crystal & space group & system & method & remark & surface energy γ [J/m²] \\
\hline
Bi$_2$Pd$_2$Sr & I4/mmm & (105) face & GGA-PBEsol & perhaps lowered by a distortion & 0.5 \\